| crystal | symmetry | case | method | result |
|---|---|---|---|---|
| Mn4Sn3 | Pnma | (201) surface | r²SCAN | γ$_{surf}$ 1.1 J m-2 |
| cubic TcBe$_4$Si | F$\bar{4}$3m | - | r²SCAN | shear elastic modulus 87 GPa; Young modulus 225 GPa |